Computed values

crystal  system  functional  remark  net number of unpaired spins (0.4 Å apart)
free pair of neutral oxygen and manganese atoms  spin-polarized (unrestricted), lowest state found  scalar-relativistic PBE0  unlike r2SCAN's  1
an isolated pair of neutral Al and Te atoms  lowest electronic state found, spin-unrestricted  scalar-relativistic LDA  unlike r2SCAN's  1